{"compound": "2H-molybdenum(IV) selenide", "space_group": "P63/mmc", "system": "interstitial N atom", "method": "DFT-HSE06", "remark": "a lower state may be missing; this method missed its lab check on levels", "ZPL energy for electron capture by the 0 charge state [eV]": 0.72, "Franck–Condon shift for electron capture at charge 0 [eV]": 0.15, "average phonon energy ⟨ħω⟩ for electron trapping at a defect of charge 0 [meV]": 23, "HR factor S, lower limit (e⁻ capture, charge state 0)": 6.6, "classical CC-diagram barrier to nonradiative electron trapping by a defect of charge 0 [eV]": 0.54, "peak emission energy Eem for electron capture at charge 0 (if radiative) [eV]": 0.57}
{"compound": "gas-phase ion-pair formation e⁻ + NC4H8 → C4H7N⁺ (SMILES C1=NCCC1) + H⁻ + e⁻", "system": "parent molecule: the neutral radical of the pyrrolidino ligand", "method": "PBE0-D3(BJ)//ωB97X-D3(BJ)", "remark": "not checked against measurements", "thermodynamic threshold energy at 0 K [eV]": 9.77}